At the r²SCAN level, BiGe5La8 (space group I-4) shows a ħω_p of 1.31 eV, a r.m.s. Fermi speed of 1.79 ×10⁵ m/s, an electrical resistivity times electron MFP of 57.4 ×10⁻¹⁶ Ω m², a smallest intraband plasma frequency of 0.90 eV, a largest intraband plasma frequency of 1.89 eV and a ρλ product along the best axis of 30.4 ×10⁻¹⁶ Ω m².